Task: estimate the binary-encounter-Bethe (BEB) theory on Hartree-Fock orbitals with an ωB97M-V threshold result for gaseous Mg(SiH3)2 (name: bis(silyl)magnesium) (remark: not checked against measurements).
Answer: ⟨σ_ion v⟩ for Maxwellian electrons at kT_e = 2 eV 7.9e-16 m³/s, ⟨σ_ion v⟩ for Maxwellian electrons at kT_e = 3 eV 5.2e-15 m³/s, ⟨σ_ion v⟩ for Maxwellian electrons at kT_e = 5 eV 2.8e-14 m³/s and ⟨σ_ion v⟩ for Maxwellian electrons at kT_e = 10 eV 1.2e-13 m³/s

Task: estimate the DFT-r2SCAN result for the (Sn_{Ge} + F_{i}) complex in germanium (defect charge -1, lattice constants taken from experiment).
Answer: mean QTAIM charge q(Ge) of 3 atoms 2.5 Å from the centre of the defect -0.07 e, mean QTAIM charge q(Ge) of 3 atoms 3.1 Å from the centre of the defect 0.16 e, mean QTAIM charge q(Ge) of 3 atoms 3.7 Å from the centre of the defect 0.05 e, Bader charge of one Ge atom 3.8 Å from the defect center -0.12 e, mean QTAIM charge q(Ge) of 4 atoms 4.2 Å from the centre of the defect 0.00 e and mean QTAIM charge q(Ge) of 3 atoms 5.4 Å from the centre of the defect -0.03 e

Task: estimate the DFT-r2SCAN result for lanthanum–aluminum co-doped tetragonal Hf0.5Zr0.5O2 (P42/nmc), on 3.12% and 3.12% of cation sites respectively, with 1.56% of O sites vacant as compensation (cell and ions relaxed to zero stress, single Hf15Zr15LaAlO63 SQS cell) (remark: the same calculation in r2SCAN+rVV10 missed its lab check; the tetragonal cell is distorted, and is tetragonal only on average).
Answer: energy referenced to the polar Pca21 structure 6.5 meV per formula unit

Task: estimate the RPBE//PBE0-D3(BJ) result for the gas-phase reaction cod → cyclo[CH2CH2CHCHCH2CHCHCH] + H (cod: 1,5-cyclooctadiene) (remark: not checked against measurements).
Answer: ΔH_298K of reaction 320.0 kJ mol⁻¹

Q: What does r2SCAN+rVV10 give for ethanethiol adsorbed on clean RuO2(110) (adsorbed as the whole molecule, 0.85 per square nanometre) (remark: the slab's magnetism is unchecked; the slab's magnetism is probably much exaggerated; at best metastable, as a reacted form is lower in r2SCAN+rVV10)?
A: The substrate deformation energy E_def,sub is 0.14 eV, the adsorbate deformation energy is 0.16 eV, the interaction energy of the strained adsorbate and surface in the distortion/interaction analysis is -2.25 eV and the adsorption energy contribution from nonlocal vdW correlation is -0.45 eV.

Q: What does ωB97X-D3(BJ) give for gaseous BCl2(OH) (name: dichloro(hydroxy)borane)?
A: The net atomic charge of boron in the Hirshfeld scheme is 0.22 e, the least positive Hirshfeld partial charge among the chlorine atoms is -0.09 e, the most positive chlorine Hirshfeld atomic charge is -0.07 e and the net Hirshfeld charge of the hydroxide ligand is -0.06 e.

Q: What does optB88-vdW//rev-vdW-DF2 give for SiClF2(ads) → SiF2(ads) + Cl(ads) on Si-terminated NiSi2(111) (remark: not checked against measurements)?
A: The ΔE of reaction with adsorbates at infinite separation is 0.20 eV.

Task: estimate the r2SCAN-D4//PBE0-D3(BJ) result for the gas-phase reaction TaF5(OMe2) → TaF5 + Me2O (remark: not checked against measurements).
Answer: BDE at 298 K 101.1 kJ mol⁻¹